[r²SCAN + transition-state theory] interstitial H in amorphous Ga-Zn-O with an Ga/Zn atomic ratio of 1/2, sample-averaged value (remark: a learned potential made the glass; the activation energy is too high, to judge by measurements): lg(D / cm² s⁻¹) at 100 °C for q = +1 = -18.7, lg(D / cm² s⁻¹) at 200 °C for q = +1 = -15.0, lg(D / cm² s⁻¹) at 300 °C for q = +1 = -12.7, lg(D / cm² s⁻¹) at 400 °C for q = +1 = -11.0
[r²SCAN + transition-state theory] V_O defect in amorphous Ga-Zn oxide, Ga/Zn = 1/1, 162-atom model no. 7 (remark: a learned potential made the glass; not checked against measurements): lg(D / cm² s⁻¹) at 100 °C for q = +2 = -22.6, lg(D / cm² s⁻¹) at 200 °C for q = +2 = -18.1, lg(D / cm² s⁻¹) at 300 °C for q = +2 = -15.2, lg(D / cm² s⁻¹) at 400 °C for q = +2 = -13.2
[DD-PBE0 + transition-state theory with r²SCAN prefactors] H interstitial in amorphous In-Ga-Zn-O (In:Ga:Zn = 4:2:3), sample-averaged value (remark: a learned potential made the glass; the activation energy is too high, to judge by measurements): log₁₀(D / cm² s⁻¹) at 100 °C for E_F = E_CBM, including trapping at q = -1 = -20.4, log₁₀(D / cm² s⁻¹) at 200 °C for E_F = E_CBM, including trapping at q = -1 = -16.2, log₁₀(D / cm² s⁻¹) at 300 °C for E_F = E_CBM, including trapping at q = -1 = -13.5, log₁₀(D / cm² s⁻¹) at 400 °C for E_F = E_CBM, including trapping at q = -1 = -11.5
[HISS + transition-state theory with r²SCAN prefactors] missing oxygen atom in a low-density amorphous InGaZnO4 network of 5.24 g/cm³, 168-atom model no. 3 (remark: a learned potential made the glass; not checked against measurements; corrected for the glass's own relaxation): log₁₀(D / cm² s⁻¹) at 100 °C for E_F = E_CBM, including trapping at q = 0 = -28.4, log₁₀(D / cm² s⁻¹) at 200 °C for E_F = E_CBM, including trapping at q = 0 = -22.1, log₁₀(D / cm² s⁻¹) at 300 °C for E_F = E_CBM, including trapping at q = 0 = -18.0, log₁₀(D / cm² s⁻¹) at 400 °C for E_F = E_CBM, including trapping at q = 0 = -15.2
[HISS + transition-state theory with r²SCAN prefactors] H interstitial in amorphous In-Ga-Zn-O (In:Ga:Zn = 1:3:6), 154-atom model no. 5 (remark: a learned potential made the glass; the activation energy is too high, to judge by measurements; the highest saddle's energy is only estimated): lg(D / cm² s⁻¹) at 100 °C for q = +1 = -21.8, lg(D / cm² s⁻¹) at 200 °C for q = +1 = -17.6, lg(D / cm² s⁻¹) at 300 °C for q = +1 = -14.8, lg(D / cm² s⁻¹) at 400 °C for q = +1 = -12.9
[HSE06 (relaxed in HSE06) + transition-state theory with r²SCAN prefactors] an O vacancy in amorphous In-Ga-Zn oxide (In:Ga:Zn = 1:1:2), 162-atom sample no. 2 (remark: a learned potential made the glass; not checked against measurements): log₁₀(D / cm² s⁻¹) at 100 °C for E_F = E_CBM, including trapping at q = 0 = -19.9, log₁₀(D / cm² s⁻¹) at 200 °C for E_F = E_CBM, including trapping at q = 0 = -15.8, log₁₀(D / cm² s⁻¹) at 300 °C for E_F = E_CBM, including trapping at q = 0 = -13.3, log₁₀(D / cm² s⁻¹) at 400 °C for E_F = E_CBM, including trapping at q = 0 = -11.5
[DD-PBE0 + transition-state theory with r²SCAN prefactors] V_O defect in amorphous In-Ga-Zn oxide, In/Ga/Zn = 2/1/3, 162-atom model no. 4 (remark: a learned potential made the glass; not checked against measurements; corrected for the glass's own relaxation): lg(D / cm² s⁻¹) at 100 °C for q = +2 = -22.6, lg(D / cm² s⁻¹) at 200 °C for q = +2 = -17.9, lg(D / cm² s⁻¹) at 300 °C for q = +2 = -14.9, lg(D / cm² s⁻¹) at 400 °C for q = +2 = -12.9
[HISS + transition-state theory with r²SCAN prefactors] H interstitial in amorphous In-Ga-Zn-O (In:Ga:Zn = 1:3:2), 168-atom model no. 7 (remark: a learned potential made the glass; the activation energy is too high, to judge by measurements): log₁₀(D / cm² s⁻¹) at 100 °C for E_F = E_CBM, including trapping at q = -1 = -19.4, log₁₀(D / cm² s⁻¹) at 200 °C for E_F = E_CBM, including trapping at q = -1 = -15.7, log₁₀(D / cm² s⁻¹) at 300 °C for E_F = E_CBM, including trapping at q = -1 = -13.3, log₁₀(D / cm² s⁻¹) at 400 °C for E_F = E_CBM, including trapping at q = -1 = -11.6
[DD-PBE0 + transition-state theory with r²SCAN prefactors] V_O defect in amorphous In-Ga-Zn oxide, In/Ga/Zn = 1/4/1, 174-atom model no. 6 (remark: a learned potential made the glass; not checked against measurements; the highest saddle's energy is only estimated): log₁₀(D / cm² s⁻¹) at 100 °C for E_F = E_CBM, including trapping at q = 0 = -45.0, log₁₀(D / cm² s⁻¹) at 200 °C for E_F = E_CBM, including trapping at q = 0 = -35.8, log₁₀(D / cm² s⁻¹) at 300 °C for E_F = E_CBM, including trapping at q = 0 = -29.8, log₁₀(D / cm² s⁻¹) at 400 °C for E_F = E_CBM, including trapping at q = 0 = -25.6
[HISS + transition-state theory with r²SCAN prefactors] interstitial H in amorphous Ga-Zn-O with an Ga/Zn atomic ratio of 2/1, 168-atom model no. 8 (remark: a learned potential made the glass; the activation energy is too high, to judge by measurements): lg(D / cm² s⁻¹) at 100 °C for q = +1 = -20.5, lg(D / cm² s⁻¹) at 200 °C for q = +1 = -16.3, lg(D / cm² s⁻¹) at 300 °C for q = +1 = -13.6, lg(D / cm² s⁻¹) at 400 °C for q = +1 = -11.8
[r²SCAN + transition-state theory] oxygen vacancy point defect in non-crystalline Ga2O3, 180-atom model no. 2 (remark: a learned potential made the glass; not checked against measurements): lg(D / cm² s⁻¹) at 100 °C for q = +2 = -26.2, lg(D / cm² s⁻¹) at 200 °C for q = +2 = -21.0, lg(D / cm² s⁻¹) at 300 °C for q = +2 = -17.6, lg(D / cm² s⁻¹) at 400 °C for q = +2 = -15.3
[r²SCAN + transition-state theory] interstitial H in amorphous In-Ga oxide (In:Ga = 2:1), 180-atom sample no. 5 (remark: a learned potential made the glass; the activation energy is too high, to judge by measurements): lg(D / cm² s⁻¹) at 100 °C for q = +1 = -18.8, lg(D / cm² s⁻¹) at 200 °C for q = +1 = -15.1, lg(D / cm² s⁻¹) at 300 °C for q = +1 = -12.7, lg(D / cm² s⁻¹) at 400 °C for q = +1 = -11.0